DFT results

Within PBEsol on HSE06 geometries, the model's 2 Ga atoms bonded to three N and one H in the GaN in a stack of Si3N4 on GaN(1-100) (remark: atoms' shifts narrowly missed their lab check; one small model of the interface) is found to have a mean initial-state Ga 2p binding-energy shift (relative to the mean line inside the GaN) of 0.03 eV, a lowest initial-state Ga 2p binding-energy shift (relative to the mean line inside the GaN) of -0.18 eV and a highest initial-state Ga 2p binding-energy shift (relative to the mean line inside the GaN) of 0.23 eV. The model's 36 Ga atoms bonded to four As in the Al0.25Ga0.75As in a stack of coherently strained Al$_{0.25}$Ga$_{0.75}$As on GaAs(001) was studied in PBEsol on HSE06 geometries (remark: atoms' shifts narrowly missed their lab check; one small model of the interface; the alloy is an ordered stand-in; includes this model's interface dipole), where its mean initial-state Ga 2p binding-energy shift (relative to the mean line inside the GaAs) equals 0.02 eV, its lowest initial-state Ga 2p binding-energy shift (relative to the mean line inside the GaAs) equals 0.01 eV and its highest initial-state Ga 2p binding-energy shift (relative to the mean line inside the GaAs) equals 0.02 eV.